DFT results

r²SCAN gives 75 cat% Zr-doped t-HfO2 (P42/nmc) with dopants filling, one after another, neighboring cation layers normal to the polar-phase a axis (variable-cell relaxation to zero stress, Zr24Hf8O64 supercell) a smallest pseudocubic lattice constant of 5.084 angstrom, a pseudocubic lattice parameter b_pc, with a_pc ≤ b_pc ≤ c_pc of 5.084 angstrom and a longest cell edge in the pseudocubic setting of 5.220 angstrom.
r²SCAN gives the H_i-O_i complex in monoclinic HfO2 (defect charge of -1) (remark: such values missed their lab check) an initial-state O 1s BE shift vs. pristine bulk (one atom, 0.5 Å from defect center) of 0.18 eV, an initial-state E_B(defective) − E_B(pristine) for O 1s, averaged over 2 atoms 2.2 Å from the defect center of -0.33 eV, an initial-state O 1s BE shift vs. pristine bulk (one atom, 2.3 Å from defect center) of -0.67 eV, an initial-state O 1s BE shift vs. pristine bulk (one atom, 2.4 Å from defect center) of -0.12 eV, an initial-state O 1s BE shift vs. pristine bulk (one atom, 2.6 Å from defect center) of -0.40 eV and an initial-state O 1s BE shift vs. pristine bulk (one atom, 2.7 Å from defect center) of -0.47 eV.
r²SCAN+rVV10 with HSE06 band edges gives interstitial F in trigonal Te (space group P3121) (with the pure elements as reservoirs) (remark: an unsure finite-size correction; a lower state may be missing; not checked against measurements) a formation energy with the Fermi level at midgap of -1.68 eV and a defect charge state q (E_F at midgap) of 1 e.
HSE06 on r²SCAN geometries gives a Ga atom (bonded to 4 O; 3.91 Å from the defect) at interstitial H (charge +1; as a hydroxyl; nearest metals Ga at 2.4 Å, Ga at 2.5 Å, Ga at 2.6 Å, Ga at 2.6 Å and Ga at 2.7 Å) in Ga2O3 (amorphous) (remark: such values missed their lab check; a learned potential made the glass) a ⁷¹Ga C_Q of -5.4 MHz.